HSE06 on r2SCAN geometries run on amorphous indium gallium zinc oxide with an atomic ratio of In:Ga:Zn = 2:1:1, Ga atom (bonded to 4 O at 1.84 to 1.86 Å), non-defective cell, melt-quench realization 3 (remark: such values missed their lab check; a learned potential made the glass) finished: quadrupole coupling C_Q of ⁷¹Ga = -10.6 MHz
ωB97M-V/SMD//B3LYP-D4 run on aqueous reaction between the OH⁻ anion and Si(OH)3-CH2SiH3 (a cluster analogue of SiC or SiCO) that breaks the Si–C linkage, 2 extra explicit H2O, [etchant] = 1 M, associative pathway (remark: this method missed its lab check) finished: Gibbs energy of the reactant complex relative to the separated reactants (25 °C) = -17.2 kJ/mol, Gibbs energy of the first transition state relative to the separated reactants (Si-O forms, 25 °C) = 39.1 kJ/mol, Gibbs energy of the intermediate relative to the separated reactants (adduct, 25 °C) = 18.6 kJ/mol, Gibbs energy of the second transition state relative to the separated reactants (Si-C breaks and H transfer, 25 °C) = 78.6 kJ/mol, Gibbs energy of the product complex relative to the separated reactants (25 °C) = -92.1 kJ/mol
ωB97M-V//ωB97X-D3(BJ) run on gaseous SiPh(OMe), name: methoxo(phenyl)silicon finished: change in the cation's energy on relaxing from the neutral's geometry = -0.48 eV, change in the anion's energy on relaxing from the neutral's geometry = -0.10 eV
LAK + Boltzmann transport with a constant mean free path run on hexagonal indium niobium sulfide InNbS2 (P-6m2, hexagonal), r2SCAN-optimized geometry (remark: the same calculation in r2SCAN missed its lab check) finished: ordinary weak-field Hall coefficient at 295 K (negative if electron-like) (field along a) = 1.16 ×10⁻¹⁰ m³/C, ordinary weak-field Hall coefficient at 295 K (negative if electron-like) (field along c) = 2.58 ×10⁻¹⁰ m³/C, ordinary weak-field Hall coefficient at 295 K (negative if electron-like) (averaged over directions) = 1.63 ×10⁻¹⁰ m³/C